First-principles data

At the EAM (force field) level, Ni$_5$PdCu$_2$ intermetallic in I4/mmm, tetragonal shows a Hill-averaged shear modulus G$_H$ of 67.58 GPa, a Young's modulus (Voigt–Reuss–Hill average) of 176.6 GPa, an elastic stiffness c11 of 263.7 GPa, an elastic stiffness c12 of 65.40 GPa, an elastic stiffness c13 of 126.6 GPa and an elastic stiffness c33 of 203.0 GPa.